Simulation summary

Q: What does rSCAN give for a neutral Zr interstitial (Zr<sub>i</sub>) in ordered Hf<sub>0.5</sub>Zr<sub>0.5</sub>O<sub>2</sub> [P-4m2, tetragonal] (in-plane strain: -1% biaxial, plane: (001), cell size: 24 atoms, μ<sub>i</sub> = μ<sub>i</sub>(pure element)) (remark: doubtful: it includes the strain energy of another functional's geometry)?
A: The ΔE<sub>f</sub> is 4.48 eV.

Task: estimate the LDA result for a neutral Al vacancy defect (Vac<sub>Al</sub>) (site 2 of 3) in NbWAl<sub>6</sub> [Cmmm, orthorhombic] (supercell size: 32 atoms).
Answer: mean density of states in a window of roughly ±0.4 eV centred on E<sub>F</sub> 0.185 states/eV per atom

Q: What does PET-MAD-S 1.6 (machine-learned potential) give for the (11-20) Al<sub>3</sub>P<sub>2</sub>As surface [P3m1, trigonal] (d<sub>slab</sub> = 9.8 Å)?
A: The γ<sub>surf</sub> is 0.93 J/m2.

Q: What does r2SCAN give for ordered PbGeSe<sub>0.5</sub>STe<sub>1.5</sub> [Cm, monoclinic] (remark: doubtful: it includes the strain energy of another functional's geometry)?
A: The mixing energy relative to Pb<sub>2</sub>Ge<sub>2</sub>Se<sub>3</sub>Te<sub>3</sub> and Pb<sub>2</sub>Ge<sub>2</sub>S<sub>3</sub>Te<sub>3</sub> in the Cm structure is -9.722 meV atom⁻¹.